Simulation summary

Q: What does r2SCAN on r2SCAN+rVV10 geometries give for HfS₂ (P-3m1) with 4.17% Re substitution for Hf (6.2×10²⁰ cm⁻³) (bulk layered crystal, periodic array of neutral dopants, at the undoped r2SCAN+rVV10 lattice, no spin-orbit coupling) (remark: not checked against measurements)?
A: The majority-spin Re d level centre in the valence band, measured from the valence-band maximum is -0.13 eV, the bottom of the majority-spin Re d level in the valence band (above the valence band edge) is -0.26 eV, the upper bound of the majority-spin Re d resonance in the valence band relative to the VBM is 0.00 eV, the filling of the valence-band majority-spin Re d level is 100 % and the share on Re of the majority-spin Re d level in the valence band is 42 %.